With rev-vdW-DF2, we obtain for GaAuSe2 [R-3m] a calculated energy band gap of 0.00 eV.
With PBEsol, we obtain for Cu6MoO8 [Pm-3] (-3.6% uniaxial strain along [110]) a calculated energy band gap of 0.00 eV.
Calculations on InAlS2 [I-42d] with r²SCAN+rVV10 yield a calculated energy band gap of 1.71 eV.
With DD-PBE0, we obtain for AlAg2NaCl6 [R3] a calculated energy band gap of 5.26 eV.
Calculations on La2Cu2AlInGa4 [Pmm2] with vdW-DF-C09 yield a calculated energy band gap of 0.00 eV.
Calculations on GeSi8C [R3m] with WC yield a calculated energy band gap of 0.00 eV.
Calculations on Zn4Pd3CuBa2 [C222] with HSE12s yield a calculated energy band gap of 0.00 eV.
Calculations on CuCoC4N4Se4 [I-4] with HISS (remark: doubtful) yield a calculated energy band gap of 0.63 eV.
With HSE06, we obtain for Cu3AsTe4 [Pmn2_1] (+1.5% isotropic strain within the (001) plane) a calculated energy band gap of 0.00 eV.
Calculations on MoTi2CrN4 [R3m] (in the unit cell of CrTi2ZrN4) with r²SCAN (remark: doubtful) yield a calculated energy band gap of 0.00 eV.
Calculations on AlGa5N2As4 [Cm] with LDA yield a calculated energy band gap of 0.00 eV.
With evGW@r²SCAN, we obtain for PtCdLa2O6 [R-3] (under uniaxial strain of +2.4% in the [1-100] direction, other dimensions fixed) a calculated energy band gap of 3.98 eV.
Calculations on Sb3S2 [I4/mmm] with r²SCAN+rVV10 yield a calculated energy band gap of 0.00 eV.
With HSE06, we obtain for SrCs2ClI3 [Immm] a calculated energy band gap of 4.86 eV.
Calculations on C2H12F6N6Ti [C2/m] with evGW@r²SCAN yield a calculated energy band gap of 8.78 eV.
With GW (G0W0 from HSE06), we obtain for PbSiO4 [F-43m] a calculated energy band gap of 4.49 eV.